Simulation summary

Within DFT-r2SCAN, Rh2Sn3Pb (Fmm2) (at 12 GPa) is found to have a volume per atom of 18.7 Å3/atom.